Simulation summary

| formula | system | method | remark | shortest Co–Co bond length [Å] | largest bonded Co–Co distance [Å] | bond length between surface Co and adsorbate Cl [Å] |
|---|---|---|---|---|---|---|
| bare Co(0001) | surface Co atom (bonded to 9 Co, and to Cl of the adsorbate; 0.1 Å above the adsorbate-free surface's top heavy atom; one of 3 alike) beside reacted SiHCl3 (split into Cl2Si (on Co), H (on Co) and Cl (on Co)), coverage 1.19 per nm² | r2SCAN+rVV10 | other products may be lower | 2.42 | 2.55 | 2.33 |